Simulation summary

h-BN, Be_B–V_N, at the measured lattice, charge +1, spin 1/2, about Cs symmetry, nucleus: B with 3 N at 1.43 to 1.48 Å, 2.38 Å from the atom with the most spin, mean of 2 alike by r2SCAN on HSE06 geometries (remark: this charge is never the stable one; in a test radical the isotropic part was over 25% off the all-electron value) → isotropic ¹¹B hyperfine coupling a 11.4 MHz, axial ¹¹B hyperfine coupling b (A∥ = a + 2b) 1.47 MHz